Computed values

Crystal; System; Method; Remark; Core-level O 1s binding energy (from the vacuum level, calibrated to one measured line) [eV]
bare α-quartz SiO2(0001), closed by siloxane bridges; "surface O atom (bonded to 2 Si; 2.2 Å below the surface's top heavy atom; one of 14 alike)"; PBEsol ΔSCF on r²SCAN+rVV10 geometries; its lab check passed, but had no case like this; 538.21